DFT results

rev-vdW-DF2//r2SCAN+rVV10 gives the reaction O-H* + MoCl5 → O-MoCl4* + HCl at a full inhibitor layer of pyrrole (bound by pyrrole + OH* → C4H4N* + H2O; 2.7 per nm²) on amorphous Al2O3 with 7.2 OH/nm² (1.11 nm² supercell) (remark: not checked against measurements; from a constrained structure, not a true saddle; one patch of a glass that a learned potential made; the slab has a lower form; the true top may be higher) a transition-state energy (relative to the separated reactants) of -0.85 eV, an activation barrier (from the adsorbed state) of 0.39 eV and a shift of the transition-state energy by the inhibitor (inhibited less uninhibited surface, each at its best site) of 0.17 eV.

optB88-vdW//r2SCAN+rVV10 gives the reaction Mo(NMe2)4 → C8H23MoN4* + H* (by C-H scission; Mo(NMe2)4 = tetrakis(dimethylamido)molybdenum) at a full inhibitor layer of acetic acid (bound by AcOH → C2H3O2* + ½ H2; 7.4 per nm²), less one molecule per cell, on bare W(110) (1.48 nm² cell) (remark: not checked against measurements; an unconfirmed saddle; the inhibitors move aside, over an unknown barrier) a transition-state energy (relative to the separated reactants) of 1.64 eV, an activation barrier (from the adsorbed state) of 2.24 eV and a shift of the transition-state energy by the inhibitor (inhibited less uninhibited surface, each at its best site) of 5.28 eV.

rev-vdW-DF2//r2SCAN+rVV10 gives the reaction [C2H5S]* + HfCp(NMe2)3 → NMe2* + [C2H5S]Hf(C5H5)(NMe2)2 (HfCp(NMe2)3 = (cyclopentadienyl)tris(dimethylamido)hafnium) at a full inhibitor layer of ethanethiol (bound by EtSH → C2H5S* + ½ H2; 6.3 per nm²) on clean Ru(0001) (1.57 nm² supercell) (remark: not checked against measurements; a structure isn't fully relaxed; an inhibitor lifts off the surface, over an unknown barrier; from a constrained structure, not a true saddle) a transition-state energy (relative to the separated reactants) of 5.06 eV and an activation barrier (from the adsorbed state) of 5.60 eV.

rev-vdW-DF2//r2SCAN+rVV10 predicts that the reaction O-H* + HfCl4 → O-HfCl3* + HCl at a full inhibitor layer of pivalic acid (bound by tBuCOOH + OH* → C5H9O2* + H2O; 2.8 per nm²), less one molecule per cell, on amorphous SiO2 with 4.1 OH per nm² (1.45 nm² cell) (remark: not checked against measurements; one patch of a glass that a learned potential made; the slab has a lower form) has a transition-state energy (relative to the separated reactants) of -0.40 eV, an activation barrier (from the adsorbed state) of 0.56 eV, a shift of the transition-state energy by the inhibitor (inhibited less uninhibited surface, each at its best site) of 0.06 eV, a reaction energy (from the separated reactants to the adsorbed products) of -0.75 eV and a reaction energy (from the separated reactants to the separated products) of -0.35 eV.

HSE06-D3(BJ)//r2SCAN+rVV10 gives the reaction N-H* + Hf(NMe2)4 → N-Hf(NMe2)3* + HNMe2 (Hf(NMe2)4 = tetrakis(dimethylamido)hafnium) at a full inhibitor layer of trichloro(propyl)silane (bound by Si(nPr)Cl3 + H* → SiC3H7Cl2* + HCl; 2.6 per nm²) on a-Si3N4 surface bearing 4.3 NH2 groups and 4.3 NH groups per nm² (1.16 nm² supercell) (remark: not checked against measurements; an unconfirmed saddle; its edge-sharing tetrahedra may be unusually reactive; one patch of a glass that a learned potential made; the slab has a lower form) a transition-state energy (relative to the separated reactants) of 1.78 eV, an activation barrier (from the adsorbed state) of 2.61 eV and a shift of the transition-state energy by the inhibitor (inhibited less uninhibited surface, each at its best site) of 2.71 eV.

ωB97M-V//r2SCAN+rVV10 gives the reaction O-H* + HfCl4 → O-HfCl3* + HCl at a full inhibitor layer of bis(dimethylamino)dimethylsilane (bound by SiMe2(NMe2)2 + H* → SiC4H12N* + C2H7N; 1.7 per nm²) on amorphous HfO2 with 6.7 OH/nm² (1.19 nm² supercell) (remark: not checked against measurements; one patch of a glass that a learned potential made) a transition-state energy (relative to the separated reactants) of -0.90 eV, an activation barrier (from the adsorbed state) of 1.62 eV and a shift of the transition-state energy by the inhibitor (inhibited less uninhibited surface, each at its best site) of 0.70 eV.

r2SCAN on r2SCAN+rVV10 geometries gives the reaction Si-N + HBr → Si-Br + H-N of one molecule with one Si-N bond in Si2N2O (amorphous) (for a single 1.87 Å bond selected for a low-lying final state, target Si attached to 1 O and 3 N, leaving N 3-fold coordinated by Si at 89° and 153° to the bond) (remark: barely checked against measurements; a learned potential made the glass; probably about 0.2 eV too low, to judge by coupled cluster on molecules) a transition-state energy (relative to the free gas and the empty glass) of 2.18 eV and an activation barrier (from the molecule's lowest state beside the bond) of 1.32 eV.

optB88-vdW//r2SCAN+rVV10 gives the reaction Mo(NtBu)2(NMe2)2 → Mo(NtBu)2(NMe2)* + NMe2* (Mo(NtBu)2(NMe2)2 = bis(tert-butylimido)bis(dimethylamido)molybdenum) at a full inhibitor layer of butylphosphonic acid (bound by BuPO3H2 → PC4H10O3* + ½ H2; 5.9 per nm²), less one molecule per cell, on clean Mo(110) (1.54 nm² supercell) (remark: not checked against measurements; a surface atom is drawn up, over an unknown barrier; its electronic state is in doubt; the inhibitors move aside, over an unknown barrier; the reference layer relaxed to a lower form; the top may be a constrained point on the way into the layer) a transition-state energy (relative to the separated reactants) of 7.60 eV and a shift of the transition-state energy by the inhibitor (inhibited less uninhibited surface, each at its best site) of 11.63 eV.